DFT results

[r2SCANh] rhombohedral Cd1 La3 Na1 O6 (space group R-3c, No. 167): E_f = -2.91 eV atom⁻¹
[r2SCAN meta-GGA] orthorhombic Ba5 Ir1 Pb2 (space group Fmmm, No. 69): E_f = -0.55 eV atom⁻¹
[r2SCAN meta-GGA] tetragonal Al1 Tc1 (space group P4/nmm, No. 129): E_f = -0.46 eV atom⁻¹
[r2SCAN meta-GGA] cubic CaTiF6 (calcium hexafluorotitanate) (space group Fm-3m, No. 225): E_f = -3.91 eV atom⁻¹
[r2SCAN meta-GGA] tetragonal H1 Mn4 Na1 Te4 (space group I-4, No. 82): E_f = -0.54 eV atom⁻¹
[r2SCAN meta-GGA] tetragonal Al2 Si2 Sr1 (space group P4/nmm, No. 129): E_f = -0.23 eV atom⁻¹
[DFT (PBE)] tetragonal Ir7 V9 (space group I4/mmm, No. 139): E_f = -0.42 eV atom⁻¹
[r2SCAN meta-GGA] monoclinic Bi2 Lu4 O9 (space group C2/m, No. 12): E_f = -2.94 eV atom⁻¹
[r2SCAN meta-GGA] orthorhombic Ir1 Rh1 V2 (space group Pmmm, No. 47): E_f = -0.53 eV atom⁻¹
[r2SCAN meta-GGA] cubic Ac1 Mn2 Na1 O6 (space group Fm-3m, No. 225): E_f = -2.46 eV atom⁻¹
[r2SCAN meta-GGA] hexagonal As1 Pt1 Y1 (space group P63/mmc, No. 194): E_f = -1.38 eV atom⁻¹
[HSEsol] orthorhombic B6 Cu1 Si1 (space group Pbca, No. 61): E_f = 0.00 eV atom⁻¹
[r2SCAN meta-GGA] monoclinic Cr7 Fe2 In2 S16 (space group Pm, No. 6): E_f = -0.91 eV atom⁻¹
[r2SCAN meta-GGA] RbCu3O2 (space group P-3m1): E_f = -0.79 eV atom⁻¹
[r2SCAN meta-GGA] CsUO3Br (space group P21/m): E_f = -2.85 eV atom⁻¹
[r2SCAN meta-GGA] hexagonal As1 Be3 Eu3 P2 (space group P-62m, No. 189): E_f = -0.94 eV atom⁻¹